{"compound": "GaGd₃O", "space_group": "Pm3̄m", "method": "HSE12s", "remark": "not the ground state", "volume per atom [A^3/atom]": 21.9}
{"compound": "CoMn₂Zn", "space_group": "P4mm", "system": "-1.5% biaxial strain parallel to (100)", "method": "PBEsol+DMFT", "highest long-lived on-site d-electron moment in the paramagnetic (PM) phase [μ_B]": 3.458, "largest instantaneous d-electron local moment [μ_B]": 3.613}
{"compound": "AuPdZr₄", "space_group": "P4/mmm", "method": "optB88-vdW", "volume per atom [A^3/atom]": 20.6}
{"compound": "CuGaI₄", "space_group": "I4̄", "system": "at a pressure of 0.5 GPa", "method": "CHGNet 0.3.0+D3(BJ) (machine-learned potential)", "minimum optical phonon frequency ω_min at the Γ point (imaginary modes negative) [1/cm]": 36.81}
{"compound": "BaGeMgSe₄", "space_group": "P4/nbm", "method": "GGA-PBEsol", "bulk modulus [GPa]": 25}
{"compound": "Sn2S3Te", "space_group": "Pmn21", "method": "r2SCAN+D3(BJ)", "enthalpy of formation [eV/atom]": -0.44}
{"compound": "Ba₂LuO₆V", "space_group": "Fm3̄m", "system": "fixed Ba₂ScVO₆ cell", "method": "HSE06", "calculated E_g (direct) [eV]": 3.082}
{"compound": "BeCd3TeSe3", "space_group": "R3m", "method": "r²SCAN", "CBM effective mass [m0]": 0.14}
{"compound": "BaLaO₆Sc₂", "space_group": "Fm3̄m", "method": "r²SCAN", "near-Fermi-level density of states (DOS, window half-width ≈ 0.2 eV) [states/eV per atom]": 0.761}
{"compound": "Al₂BGaSb₄", "space_group": "R3m", "method": "PBEsol+D3(BJ)", "near-Fermi-level density of states (DOS, window half-width ≈ 0.2 eV) [states/eV per atom]": 0.036}
{"compound": "Mg₆S₅Te", "space_group": "Pm", "method": "GGA-PBEsol", "volume per atom [A^3/atom]": 24.1}
{"compound": "InSbTe₄", "space_group": "C2/m", "method": "TM", "near-Fermi-level density of states (DOS, window half-width ≈ 0.2 eV) [states/eV per atom]": 0.572}